First-principles data

We ran PET-MAD-S 1.6 (machine-learned potential) on Y3C2 in No. 164 and found that its atomic volume is 21 Å³ per atom.